Computed values

Calculations on the reaction Ge-O-H* + Sn(NMe2)4 → Ge-O-Sn(NMe2)3* + HNMe2 (next cycle's ligand exchange; following O-H* + GeCl4 → O-GeCl3* + HCl and then O-GeCl3* + H2O → O-GeCl2(OH)* + HCl and then O-GeCl2(OH)* + H2O → O-GeCl(OH)2* + HCl and then O-GeCl(OH)2* + H2O → O-Ge(OH)3* + HCl; the grafted Ge is bonded to one O of the surface) on α-cristobalite SiO₂(101) surface with 4.9 single silanol groups/nm² (simulation cell of area 1.63 nm²) with r²SCAN+rVV10 yield a final-state Sn–O bond length (new bond) of 1.96 Å.
With r²SCAN+rVV10, we obtain for the reaction O-H* + SnMe4 → O-SnMe3* + CH4 (first ligand exchange) on hydroxylated rutile SnO2(110), with 4.7 terminal OH and 4.7 bridging OH per nm² (1.29 nm² cell) (remark: sensitive to the slab's thickness) a bond distance of the new Sn-O bond in the product state of 2.08 Å.